Q: What does r2SCAN+rVV10 give for the reaction PH2C(CH3)3(g) → PHC(CH3)3* + H* (dissociative adsorption) at facing atoms of two dimer rows (bare Si and bare Si) on clean Si(001)-(2×1) surface (2.36 nm² surface cell) (remark: a state with two lone dangling bonds may have a lower, spin-polarized form)?
A: The length of the newly formed P-Si bond in the product is 2.26 Å and the length of the newly formed H-Si bond in the product is 1.49 Å.